Nb3W2Mo (P2/m, #10) (uniaxially strained by +1.5% along [001]) was studied in PBEsol, where its theoretical band gap equals 0.00 eV.
Within r2SCAN, KLuO2 (P63/mmc) is found to have a density of 6.723 g/cm³, a mean distance to the nearest neighbour of 2.380 Å, a lattice constant a of 3.367 Å, a lattice constant c of 12.38 Å and a mean distance from the Lu site to its 6 nearest neighbours of 2.254 Å.
Within HSE06+D3(BJ), BiSbSe2Te (P21/m, #11) is found to have an energy of formation of -0.27 eV per atom.
ZrTi3Ag2Cu2 (I4mm, #107) was studied in r2SCAN, where its theoretical band gap equals 0.00 eV.